DFT results

Calculations on AlNbO4 (P-4m2) (on the lattice of ScNbO4) with HSE03 yield a calculated band gap of 2.8 eV.
Calculations on MnP2FeO6 (R3, #146) (-1.5% biaxial strain in the (0001) plane) with DFT-r2SCAN yield a largest atomic spin magnetic moment of 4.485 μ_B.
Calculations on Na5LiS6 (Amm2, #38) with PET-OMat-S (machine-learned potential) yield a cell volume per atom of 22 Å3/atom.
With SevenNet-l3i5 (machine-learned potential), we obtain for cubic BaTiO3 (Pm-3m) (-2.4% uniaxial strain along [110], other dimensions held) a total energy per atom referenced to zero strain of 7.436 meV atom⁻¹ and a uniaxial stress (+ tensile, − compressive) of -7.751 GPa.
With PBEsol+D3, we obtain for a freestanding sheet of GeSnI4 (+1.5% biaxial strain in its plane) an ionisation energy of 5.8 eV.
Calculations on ZnAl2SiO6 (P-3m1, #164) (at 4.5 GPa) with DFT (LDA) yield a calculated lowest direct band-gap energy E_dir of 0.747 eV.
Experiment gives ZnCl2 (phase not stated) a formation enthalpy of -1.4368 eV/atom (298 K). With DFT (LDA), we obtain for zinc chloride (C2/m, #12) (remark: doubtful: it includes the strain energy of another functional's geometry) a formation energy from the elements of -1.3 eV per atom.
Calculations on HgMg3S4 (P3m1) with PBE+D3(BJ) yield an electron effective mass m* of 0.21 mₑ.
Calculations on Sn2Zn2Se3Te (P4/mmm, #123) with DFT-PBEsol yield a cell volume per atom of 24 Å3/atom.
With DFT-PBEsol, we obtain for FeCoNi (I4mm) a mean density of states in a window of roughly ±0.2 eV centred on EF of 1.335 states/eV per atom, an average Fermi velocity of 1.747 10⁵ m/s, a spin polarisation near the Fermi level of -76.77 % and a largest atomic spin magnetic moment of 2.645 μ_B.
Calculations on HfSnS4 (Pc, #7) with DFT-PBEsol yield an electron effective mass m* of 0.55 mₑ.
Calculations on CoCuIn (P3m1) (+1% biaxial strain in the (0001) plane) with DFT (LDA) yield a lattice constant a of 4.235 Å, a unit-cell parameter c of 5.171 Å, a volumetric mass density of 9.810 g/cm3, a nearest-neighbor distance averaged over all atoms of 2.526 Å, a minimum first-shell distance around Co of 2.539 Å and a longest Co–neighbour distance in the first coordination sphere of 3.014 Å.
With DFT-PBE, we obtain for BaSrHfPbO6 (Pmm2, #25) a volumetric mass density of 7.721 g/cm3, a nearest-neighbor distance averaged over all atoms of 2.240 Å, a lattice constant a of 5.965 Å, a b-axis length of 5.996 Å, a unit-cell parameter c of 4.249 Å and an average of the 5 shortest interatomic distances from the Pb site of 2.151 Å.
With DFT-PBE, we obtain for thortveitite (Sc2Si2O7) (C2/m) (-1% biaxial strain in the (001) plane) a calculated lowest direct band-gap energy E_dir of 4.559 eV.
Calculations on a freestanding sheet of SnGeS2Se2 (+2% uniaxial strain along a shortest lattice vector) with HSE06@PBE yield an electron affinity of 5.5 eV.
With DFT-r2SCAN, we obtain for CaZrGa2Pb2 (Amm2, #38) a mean density of states in a window of roughly ±0.2 eV centred on EF of 0.495 states/eV per atom.
With HSE06@PBE, we obtain for Mg4S3Te (P3m1, #156) a calculated band gap of 2.1 eV.
Calculations on TiGa (P4/nmm, #129) (on the lattice of TiAl) with DFT-PBEsol yield a mean density of states in a window of roughly ±0.2 eV centred on EF of 0.919 states/eV per atom and an average Fermi velocity of 2.685 10⁵ m/s.
With DFT-PBEsol, we obtain for Sn2CdZnO4 (P4/mmm, #123) a mean density of states in a window of roughly ±0.2 eV centred on EF of 0.175 states/eV per atom, a shear modulus (VRH average) of 35.74 GPa, a Young's modulus (Voigt–Reuss–Hill average) of 97.94 GPa, a C11 of 183.2 GPa, a C12 of 95.62 GPa and a C13 of 95.25 GPa.
Calculations on Ge2SbGaTe5 (P3m1, #156) (-0.75% biaxial strain in the (0001) plane) with rev-vdW-DF2 yield a (0001) out-of-plane strain of 0.841 %.
Calculations on Ga3Ge2 (P4/mbm) with DFT-PBEsol yield a cell volume per atom of 19 Å3/atom.
Calculations on Ge2SSe (P4/mmm, #123) with DFT-PBEsol yield a cell volume per atom of 20 Å3/atom.
Calculations on MgCu6Zn (P4/mmm) with DFT (LDA) yield a cell volume per atom of 12 Å3/atom.
Calculations on lead zirconate (P4mm, #99) with DFT-PBE yield a formation energy from the elements of -2.5 eV per atom.
With DFT-PBEsol, we obtain for NaAsTe2 (P4/mbm, #127) a lattice constant a of 7.619 Å, a unit-cell parameter c of 3.655 Å, a volumetric mass density of 5.528 g/cm3, a nearest-neighbor distance averaged over all atoms of 2.917 Å, a minimum first-shell distance around As of 2.787 Å and a longest As–neighbour distance in the first coordination sphere of 2.787 Å.
Calculations on EuIn2Si2 (P4mm, #99) with DFT-PBEsol (remark: doubtful: the k-mesh, or the interpolation on it, may be too coarse) yield a mean density of states in a window of roughly ±0.2 eV centred on EF of 0.467 states/eV per atom and a spin polarisation near the Fermi level of 54.18 %.
With DFT-r2SCAN, we obtain for In3PAs2 (Imm2) (remark: doubtful: it includes the strain energy of another functional's geometry) a formation energy from the elements of -0.4 eV per atom.
With MS2, we obtain for HfNbO4 (P-4m2) (on the lattice of HfTiO4) a calculated band gap of 0.0 eV.
With PET-OMat-S (machine-learned potential), we obtain for actinium nitride (P6_3mc, #186) (remark: without LO-TO splitting) a highest Γ-point phonon frequency of 399 1/cm.
Calculations on ScLuO3 (I4/mcm, #140) with DFT-PBEsol (remark: doubtful) yield a calculated band gap of 1.4 eV.
With DFT-PBEsol, we obtain for SrCaTi2O6 (Cmcm, #63) a cell volume per atom of 11 Å3/atom.
In the lab, CaO (Fm-3m) shows a smallest direct gap of 6.88 eV (NaCl type, single crystal, 2 K, direct gap at X point). Calculations on calcium oxide with PBE+D3 yield a calculated lowest direct band-gap energy E_dir of 4.023 eV.